First-principles data

Task: estimate the PBE result for ordered InAl<sub>0.5</sub>Ga<sub>0.5</sub>O<sub>3</sub> (#8) (remark: doubtful).
Answer: hole mass (harmonic mean over directions) 3.572 m_e

Task: estimate the SCAN result for Rb2Te (P63/mmc).
Answer: hole mass (harmonic mean over directions) 0.508 m_e